Simulation summary

| crystal | space group | system | functional | remark | result |
|---|---|---|---|---|---|
| intermetallic CaAu$_{3}$Zn$_{3}$ | - | slab model of the (0001) surface, approximately 10 Å thick, indexed in the ordered unit cell, with Sr on the outermost Ca sites | DFT-PBEsol | - | electronic density of states near the Fermi level (within about 0.2 eV) 0.358 states/eV per atom |
| Ga$_{2}$TeS | - | $\mathrm{Sn_{Ga}}$ (next to 1 Ga and 3 Te) in a sheet, 1 of 18 replaced | DFT-r2SCAN | doubtful | vacuum work function 3.89 eV |
| Cu3Nb2O8 | P-1 | Sc substituting for Cu (site 2 of 2), 16.7% Sc | DFT-r2SCAN | not the ground state | largest local magnetic moment (spin contribution) 0.657 Bohr magnetons |
| intermetallic LaCu$_{4}$In | F$\bar{4}$3m | - | DFT-HSE06 | - | calculated maximum bandgap in the neighbourhood of the Fermi energy 0.372 eV; calculated HOMO-LUMO energy gap ΔE$_{HL}$ 0.372 eV |
| intermetallic Cr$_{2}$FeAl | F$\bar{4}$3m | - | WC | doubtful: it includes the strain energy of another functional's geometry | heat of formation -0.04 eV per atom |
| strontium zinc aluminum silicide Sr$_{2}$Zn$_{3}$Al$_{4}$Si | P$\bar{4}$m2 | neutral $\mathrm{H_{i}}$, 30-atom supercell, referenced to the pure elements | DFT-HSE06 | doubtful: it includes the strain energy of another functional's geometry | E$_{f}$ 0.28 eV |
| intermetallic Ca$_{4}$Cu$_{3}$Zn | Pmm2 | neutral $\mathrm{Cu_{i}}$, 32-atom supercell, referenced to the pure elements | rev-vdW-DF2 | doubtful: it includes the strain energy of another functional's geometry | E$_{f}$ 0.70 eV |
| intermetallic Mg$_{3}$TiRh$_{4}$ (10$\bar{1}$0) | R$\bar{3}$m | film 3.8 angstroms in thickness | DFT-r2SCAN | - | vacuum work function 3.99 eV |
| half-Heusler BiPdYb (110) | - | film 4.7 angstroms in thickness | v2-sregTM | - | electronic density of states near the Fermi level (within about 0.2 eV) 0.922 states/eV per atom |
| wurtzite CdS | - | $\mathrm{Ni_{Cd}}$, 1 of 18 replaced | DFT-HSE06 | - | net spin magnetic moment per cell 2 Bohr magnetons; largest local magnetic moment (spin contribution) 1.603 Bohr magnetons |
| Hf2PdAu3 | P4mm | - | DFT-r2SCAN | - | a-axis length 3.522 Å; cell length c 8.668 Å |
| Hf2S3Se | - | sheet | HSEsol | - | ionization potential (IP) 6.69 eV |
| tin titanium oxide SnTi$_{3}$O$_{7}$ | P2$_{1}$/m | $\mathrm{Pb_{Sn}}$, 1 of 4 replaced | DFT-HSE06 | - | calculated maximum bandgap in the neighbourhood of the Fermi energy 2.621 eV; calculated HOMO-LUMO energy gap ΔE$_{HL}$ 2.621 eV |
| Al$_{3}$InP$_{2}$As$_{2}$ | P3m1 | $\mathrm{Te_{P}}$ (next to 1 Al and 3 In), 1 of 18 replaced | r2SCAN+rVV10 | - | energy of substitution 1.62 eV |
| Pt4PdZn5 | P4/mmm | (110) surface, 8.0 Å film | MS0 | doubtful | electronic density of states near the Fermi level (within about 0.2 eV) 0.425 states/eV per atom |
| zirconium titanium chromium nitride Zr$_{2}$Ti$_{2}$CrN$_{5}$ | I4mm | neutral $\mathrm{V_{Zr}}$ (site 2 of 2), supercell of 50 atoms | PBEsol+DMFT | not the ground state | largest screened d-shell local moment in the paramagnetic phase 3.157 Bohr magnetons; maximum short-time (τ = 0) d-shell moment 3.390 Bohr magnetons |